| crystal | functional | remark | thermodynamic energy threshold E_thr at 0 K [eV] |
|---|---|---|---|
| gas-phase reaction e + AlH2(SiH3) → SiH3⁺ + AlH2 + 2e | r²SCAN-D4//ωB97X-D3(BJ) | not checked against measurements | 11.08 |
| gas-phase reaction e + TiF4(NH3) → NH3⁺ + TiF4 + 2e | PBE0-D3(BJ)//ωB97X-D3(BJ) | not checked against measurements | 10.75 |